First-principles data

compound, case, functional, remark, reaction energy of the ligand's uptake [eV]
fluorinated monoclinic ZrO₂(1̄11) surface at a F coverage of 18.0 nm⁻², "reaction Zr(C2H5)2* + F* + C2H6(g) → Zr(C2H5)3* + HF(g) at a top Zr atom (originally bonded to already come out onto the surface, 6.4 Å from its site, and has 6 F), rebuilt surface, 1.33 nm² simulation cell", HSE06-D3(BJ)//r²SCAN+rVV10, "not checked against measurements; includes a rearrangement of the surface; the surface has many rebuilt forms, and lower ones may exist; the surface is metastable, as it has a lower form", 2.59
amorphous HfOF2, "reaction Hf* + F* + HCl(g) → HfCl* + HF(g) at a top Hf atom (originally bonded to 6 F), 1.39 nm² cell", rev-vdW-DF2//r²SCAN+rVV10, not checked against measurements; one site of one small amorphous model, 0.27
HfF₄(100) carrying one additional HfF₄ formula unit, "reaction Hf* + F* + CH4(g) → Hf(CH3)* + HF(g) at the added Hf atom (originally bonded to 6 F), surface unit cell of 1.52 nm²", HSE06-D3(BJ)//r²SCAN+rVV10, not checked against measurements, 2.21
clean amorphous Al₂O₃ surface, "reaction Al* + CF3COOH(g) → Al(CF3COO)* + H* (on O) at a top Al atom (originally bonded to 3 O), surface unit cell of 1.11 nm²", RPBE//r²SCAN+rVV10, not checked against measurements; one patch of a glass that a learned potential made, -1.79
Co(0001) with an adatom, "reaction Co* + PF3(g) → Co(PF3)* at the added Co atom (originally bonded to 3 Co), surface unit cell of 1.31 nm²", r²SCAN+rVV10, not checked against measurements; a state may be metastable, -1.26
non-crystalline HfO₂ with 6.7 F atoms per square nanometre, "reaction Hf(C2H5)3* + F* + C2H6(g) → Hf(C2H5)4* + HF(g) at a top Hf atom (originally bonded to 5 F and 1 O), surface unit cell of 1.19 nm²", RPBE//r²SCAN+rVV10, "not checked against measurements; a state may be metastable; one patch of a glass that a learned potential made; the surface is metastable, as it has a lower form", 3.84
LiF(100) surface, "reaction Li* + F* + Hacac(g) → Li(acac)* + HF(g) at a top Li atom (originally bonded to 5 F), surface unit cell of 1.18 nm²", rev-vdW-DF2//r²SCAN+rVV10, not checked against measurements, 1.05
LaF₃(0001) surface, "reaction La(CH3COO)2* + F* + CH3COOH(g) → La(CH3COO)3* + HF(g) at a top La atom (originally bonded to 9 F), surface unit cell of 1.33 nm²", r²SCAN+rVV10, not checked against measurements, -0.08
bare (111) facet of bixbyite-structured Y₂O₃, "reaction Y(tfac)* + Htfac(g) → Y(tfac)2* + H* (on O) (tfac = trifluoroacetylacetonate) at a top Y atom (originally bonded to 5 O), surface unit cell of 1.94 nm²", r²SCAN+rVV10, not checked against measurements; a state may be metastable, -2.22
rutile SnO₂(110) fluorinated to a coverage of 9.3 F atoms/nm², "reaction SnCl3* + F* + HCl(g) → SnCl4* + HF(g) at a top Sn atom (originally bonded to 5 O and 1 F), surface unit cell of 1.29 nm²", HSE06-D3(BJ)//r²SCAN+rVV10, not checked against measurements; a state may be metastable; sensitive to the slab's thickness; the last uptake includes an O atom's return to its site, 0.55
five-coordinate site of ScF₃(100), "reaction Sc(acac)* + F* + Sn(acac)2(g) → Sc(acac)2* + SnF(acac)(g) at a top Sc atom (originally bonded to 5 F), surface unit cell of 1.62 nm²", RPBE//r²SCAN+rVV10, not checked against measurements; a state may be metastable; crowded by its periodic images, 1.17
NiCl₂(101̄4) surface, "reaction Ni(PF3)* + PF3(g) → Ni(PF3)2* at a top Ni atom (originally bonded to 5 Cl), surface unit cell of 1.44 nm²", rev-vdW-DF2//r²SCAN+rVV10, not checked against measurements; another spin state is close in energy, 0.50
amorphous AlOF, "reaction Al(NMe2)2* + F* + Ga(NMe2)3(g) → Al(NMe2)3* + GaF(NMe2)2(g) at a top Al atom (originally bonded to 4 F and 2 O), in a rebuilt form of the surface, 1.39 nm² cell", rev-vdW-DF2//r²SCAN+rVV10, not checked against measurements; a state may be metastable; one site of one small amorphous model, 2.39
SnF4(001), "reaction Sn(acac)3* + F* + Sn(acac)2(g) → Sn(acac)4* + SnF(acac)(g) at a top Sn atom (originally bonded to 6 F), 1.65 nm² cell", RPBE//r²SCAN+rVV10, "not checked against measurements; a state is an ion pair, not a neutral adsorbed molecule; a state may be metastable; crowded by its periodic images", 0.16
α-AlF₃ (011̄2) surface with one additional AlF₃ unit on it, "reaction Al* + F* + HCOOH(g) → Al(HCOO)* + HF(g) at the added Al atom (originally bonded to 5 F), surface unit cell of 1.92 nm²", ωB97M-V//r²SCAN+rVV10, not checked against measurements; a state may be metastable, -0.28
HfF₄(100) carrying one additional HfF₄ formula unit, "reaction Hf(hfac)3* + F* + Hhfac(g) → Hf(hfac)4* + HF(g) at the added Hf atom (originally bonded to 6 F), surface unit cell of 1.52 nm²", ωB97M-V//r²SCAN+rVV10, not checked against measurements; a state may be metastable; crowded by its periodic images, 0.30
"wurtzite-type ZnO(101̄0), clean surface", "reaction ZnCl2* + pyridine(g) → ZnCl2(py)* (py = pyridine) at a top Zn atom (originally bonded to 3 O), surface unit cell of 1.34 nm²", r²SCAN+rVV10, not checked against measurements; a state may be metastable, -1.32
amorphous ZrF₄ model, "reaction Zr(hfac)* + F* + Hhfac(g) → Zr(hfac)2* + HF(g) at a top Zr atom (originally bonded to 6 F), surface unit cell of 1.39 nm²", RPBE//r²SCAN+rVV10, not checked against measurements; crowded by its periodic images; one site of one small amorphous model, 1.35
"fluorinated bixbyite In2O3(111), with 3.4 F per nm²", "reaction InH* + F* + H2(g) → InH2* + HF(g) at a top In atom (originally bonded to 3 O and 3 F), 1.78 nm² cell", RPBE//r²SCAN+rVV10, not checked against measurements; a state may be metastable, 1.27
InF₃(011̄2) surface, "reaction In* + pyridine(g) → In(py)* (py = pyridine) at a top In atom (originally bonded to 6 F), surface unit cell of 1.17 nm²", r²SCAN+rVV10, not checked against measurements, -1.24
Cu(111) with an adatom, "reaction Cu(tfac)* + Htfac(g) → Cu(tfac)2* + 0.5 H2(g) (tfac = trifluoroacetylacetonate) at the added Cu atom (originally bonded to 3 Cu), 1.37 nm² cell", RPBE//r²SCAN+rVV10, not checked against measurements; a state may be metastable; crowded by its periodic images, 1.89
bare β-Ga2O3(010), "reaction GaCl3* + TMEDA(g) → GaCl3(TMEDA)* (TMEDA = tetramethylethylenediamine) at a top Ga atom (originally bonded to 3 O), 1.37 nm² cell", RPBE//r²SCAN+rVV10, "not checked against measurements; a state may be metastable; the surface is metastable, as it has a lower form", 0.78
"GaN(0001), with three F for every four top Ga atoms", "reaction Ga(CH3)* + F* + Al(CH3)3(g) → Ga(CH3)2* + AlF(CH3)2(g) at a top Ga atom (originally bonded to 3 N and 3 F), surface unit cell of 1.40 nm²", r²SCAN+rVV10, not checked against measurements; a state may be metastable; the polar slab has an unscreened field, 1.34
bare anatase TiO₂(101), "reaction Ti(acac)* + Hacac(g) → Ti(acac)2* + H* (on O) at a top Ti atom (originally bonded to 5 O), surface unit cell of 1.55 nm²", ωB97M-V//r²SCAN+rVV10, not checked against measurements; a state may be metastable, -1.09
CoCl₂(101̄4) carrying one additional CoCl₂ formula unit, "reaction Co(py)* + pyridine(g) → Co(py)2* (py = pyridine) at the added Co atom (originally bonded to 4 Cl), surface unit cell of 1.49 nm²", rev-vdW-DF2//r²SCAN+rVV10, not checked against measurements, -0.70
GaF3(01-12) at its fivefold site, "reaction Ga(HCOO)* + F* + HCOOH(g) → Ga(HCOO)2* + HF(g) at a top Ga atom (originally bonded to 5 F), 2.01 nm² cell", r²SCAN+rVV10, not checked against measurements; a state may be metastable, -0.38